Nb3Mo3PtAl [R3], Pb substituting for Al, 1 in 4 / rev-vdW-DF2 / density of states within about 0.4 eV of the Fermi level 1.024 states/eV per atom